DFT results

r²SCAN+SOC predicts that a (010) slab of monoclinic HfZrW2C4 (hafnium zirconium tungsten carbide) in #12 (7.9-Å-thick slab) has a work function of 3.65 eV.
DFT (LDA) gives the (110) surface of SrFeN2 in P21/c (8.8 Å film) a work function of 1.84 eV.
DFT (r2SCAN) predicts that a (10-10) slab of hexagonal Zr6PdTe2 (zirconium palladium telluride) in #189 (13.3-Å-thick slab) has a work function of 3.68 eV.
DFT (LDA) gives a 2D form of As1 Mn1 S4 a work function of 5.60 eV.
DFT (LDA) gives a (11-20) slab of hexagonal Zr2PtPdGa2 intermetallic in #187 (11.2-Å-thick slab) a work function of 4.79 eV.
HISS gives a (10-10) slab of hexagonal LaNiIn intermetallic in #189 (19.2-Å-thick slab) a work function of 2.72 eV.
BLYP+SOC gives a (001) slab of monoclinic Br4 Cl2 Ru1 Tl2 in #12 (5.8-Å-thick slab) a work function of 5.67 eV.
BLYP predicts that a Sb_Si center in a sheet of Si1 Te2 (sublattice concentration 1/8) (remark: doubtful) has a work function of 4.55 eV.
r²SCAN+SOC gives the (100) surface of TaMo3 in P4/nmm (9.5 Å film) a work function of 3.96 eV.
vdW-DF2 predicts that a (010) slab of orthorhombic Ag5Cu intermetallic in #38 (8.4-Å-thick slab) has a work function of 4.68 eV.
BEEF-vdW predicts that a 2D form of trigonal NiSe (nickel selenide) in #164 (layer number N = 1) has a work function of 5.03 eV.
WC gives the (110) surface of Sc2SiSe in Cmcm (7.6 Å film) a work function of 2.79 eV.
hybrid DFT (HSE06) predicts that an Al_Cd center in a sheet of CdI2 (cadmium iodide) (sublattice concentration 1/12) has a work function of 4.40 eV.
hybrid DFT (HSE06) predicts that a (001) slab of tetragonal CaPt4Ge2 (calcium platinum germanide) in #136 (7.9-Å-thick slab) has a work function of 4.41 eV.
HSE12s predicts that a (11-20) slab of trigonal VHfNbC3 (vanadium hafnium niobium carbide) in #156 (9.4-Å-thick slab) has a work function of 3.64 eV.
DFT (PBEsol) gives the (110) surface of PdNi2Zn3 in P4/mmm (7.8 Å film) a work function of 4.62 eV.
DFT (PBEsol) predicts that a (100) slab of monoclinic Fe5Rh intermetallic in #12 (4.3-Å-thick slab) has a work function of 3.96 eV.
DFT (PBEsol) predicts that a (110) slab of tetragonal ordered Hf0.8Zr0.2Co in #123 (8.8-Å-thick slab) has a work function of 3.96 eV.
DFT (PBEsol) gives a (0001) slab of rhombohedral NbMo6 intermetallic in #166 (6.4-Å-thick slab) a work function of 3.97 eV.
HISS predicts that the (110) surface of Mg3Pd2In in P4/mmm (8.7 Å film) has a work function of 4.03 eV.
DFT (PBEsol) gives a (100) slab of tetragonal HfRhPtIn intermetallic in #119 (6.3-Å-thick slab) a work function of 4.26 eV.
DFT (r2SCAN) gives a (010)-oriented slab of WIrRh intermetallic (~9 Å thick, indexed on the ordered crystal's axes, outermost Ir replaced by Ni) a work function of 4.82 eV.
hybrid DFT (HSE06) gives the (100) surface of Ca6ZnGa in I4/mmm (10.5 Å film) a work function of 2.95 eV.
hybrid DFT (HSE06) gives a (110) slab of tetragonal VPd2Ag intermetallic in #123 (7.8-Å-thick slab) a work function of 4.47 eV.